At the PBEsol level, CoCu2GeO5 in C2/m (remark: doubtful) shows a formation energy of -0.93 eV per atom. According to LDA, the Sn_In defect in InIrRhTi in I-4m2 (1 in every 8 substituted) (remark: doubtful: it includes the strain energy of another functional's geometry) has a substitution energy of -0.24 eV. At the PBEsol level, Ba2Bi2S5 in C2/m shows a bulk modulus of 52 GPa. According to PET-OMat-S (machine-learned potential), CdCu4Ge2Se8Zn in Amm2 has a formation energy of -0.35 eV per atom. According to r2SCAN, the AgBS2 (100) surface in P21 (d_slab = 13.0 Å) (remark: doubtful: this method may have relaxed the cell to another structure than the given one) has a surface energy of 0.15 J/m². According to HISS+SOC, the BiGa2In6 (100) surface in C2/m (d_slab = 9.6 Å) (remark: doubtful: it includes the strain energy of another functional's geometry) has a surface energy of 0.38 J/m². According to TASK, the Ga5La4Y (110) surface in P4/mmm (d_slab = 10.3 Å) has a density of states within about 0.2 eV of the Fermi level of 0.562 states/eV per atom. At the r2SCAN+rVV10 level, AlGeSc in Cmcm shows a density of states within about 0.2 eV of the Fermi level of 0.283 states/eV per atom. At the HSE06 level, the neutral Ga_In defect (site 3 of 4) in Al2GaIn4N7 in Cm (28-atom supercell) shows a theoretical widest gap near the Fermi level of 1.761 eV and a theoretical gap between filled and empty levels of 1.761 eV. At the SevenNet-l3i5 (machine-learned potential) level, the neutral Ca_i defect in ordered Ba0.75Ca0.25Te in Cmmm (32 atoms per supercell, pure elements as reference) shows a formation energy of 0.12 eV. According to r2SCAN+D3(BJ), the Ir_Si defect in akimotoite (MgO3Si) in R-3 (1 in every 14 substituted) has a net spin moment of the cell of 1 μB and a largest spin moment on one atom of 0.534 μB. At the r2SCAN+SOC level, the Cd_Pt defect in fluorite-type Al2Pt (1 in every 16 substituted) (remark: doubtful) shows a substitution energy of 3.20 eV. According to WC, the Cu6FePd5 (001) surface in Immm (d_slab = 5.7 Å) has a theoretical band gap of 0.00 eV. At the rVV10 level, As2BeK2Rb2 in R-3m (remark: doubtful: it includes the strain energy of another functional's geometry) shows a formation energy of -0.44 eV per atom. At the vdW-DF-cx level, a thin film exposing the (10-10) face of As2Li3Y (thickness ≈ 11 Å, indices referred to the ordered cell, Na substituted for the outermost Li) shows an ionization energy of 2.69 eV. According to r2SCAN, MgZn2Te3 in Cmc21 has a lattice constant a of 4.386 Å, a lattice constant b of 22.96 Å and a lattice constant c of 7.217 Å.